SiO₂(101) surface (α-cristobalite) bearing 4.9 OH/nm² as single silanols, reaction O-SiH2(NEt2)* + O → O-SiH(NEt2)* + OH (hydrogen abstraction by a radical; following O-H* + SiH2(NEt2)2 → O-SiH2(NEt2)* + HNEt2; the grafted Si is bonded to one O of the surface), 1.63 nm² simulation cell; ωB97M-V//r2SCAN+rVV10 with a CCSD(T) cluster correction (remark: not checked against measurements; the path was followed in a higher electronic state); desorption energy E_des (gaseous product) 6.20 eV
Si(111), with one H on each top Si atom, etch step (*Si)SiF3 + HCl(g) → *SiH + SiClF3(g) (HCl breaking the last Si-Si back bond; once the site has reacted with 2 HF), 1.15 nm² cell; rev-vdW-DF2//r2SCAN+rVV10 (remark: not checked against measurements; a better way to the gas may need less; other bonds change too; the product probably lies well above its usual form); desorption energy of the product molecule 0.25 eV
amorphous Si₃N₄ with NH₂ and NH surface densities of 4.3 and 4.3 nm⁻², etch step (*N)2SiF2 + HF(g) + H2O(g) → (*N)SiF3 + *NH + H2O(g) (HF breaking the Si-N back bond, with H2O as the proton's relay; once the site has reacted with 1 HF), at the silicon atom that originally has 1.59 and 1.61 Å Si-F bonds and 1.73 and 1.75 Å Si-N bonds, losing the 1.73 Å bond, 1.16 nm² per cell; RPBE//r2SCAN+rVV10 (remark: not checked against measurements; a better way to the gas may need less; its edge-sharing tetrahedra may be unusually reactive; one patch of a glass that a learned potential made; one site of one small amorphous model; the surface is metastable, as it has a lower form); desorption energy E_des of the volatile product 0.20 eV
amorphous HfO₂ surface with an F coverage of 6.7 nm⁻², etch step *HfF5 + *O + HF(g) + HF(g) → *HfF5-F + *O-H + HF(g) (HF splitting its H-F bond over HfF5 and O, with a second HF as the proton's relay), at a site where one Hf atom starts bonded to F at 1.89, F at 2.06, F at 2.09, F at 2.15, F at 2.16, O at 1.96 Å, 1.19 nm² cell; HSE06-D3(BJ)//r2SCAN+rVV10 (remark: not checked against measurements; a better way to the gas may need less; one patch of a glass that a learned potential made; one site of one small amorphous model; the surface is metastable, as it has a lower form); desorption energy of the product molecule 0.91 eV
H-covered Si(001)-2×1, with its top two layers of Ge, reaction H* + H* → H2(g) (recombinative desorption; both atoms leave one Ge atom) with both atoms from the first of two neighbouring top atoms that aren't dimerised (GeH-H and GeH-H), 2.36 nm² simulation cell; ωB97M-V//r2SCAN+rVV10 with a CCSD(T) cluster correction (remark: not checked against measurements; includes a rearrangement after desorption); desorption energy E_des (gaseous product) -0.19 eV